crystal, theory, remark, result
cubic ZrB₁₂(110) contact on cubic La₂Zr₂O₇(110), r²SCAN+rVV10 with HSE06 band edges, this method failed a lab check: a barrier's change between two metals on one substrate, electron barrier 2.19 eV; hole barrier 3.36 eV
P21/m ZrTe3(001) on Pnma YScO3(001), r²SCAN+rVV10, -, shortest distance across 3.25 Å; interface dipole -0.337 eV
film of tetragonal TaMoN(001) on W(100) [Im3̄m], r²SCAN+rVV10, -, work of separation 5.29 J/m²; shortest distance across 2.04 Å; contact potential -1.35 eV
P63/mmc Sr(0001) on Fm-3m Ar(111), r²SCAN+rVV10 with HSE06 band edges, this method failed a lab check: a barrier's change between two metals on one substrate, electron barrier 1.89 eV; hole barrier 8.52 eV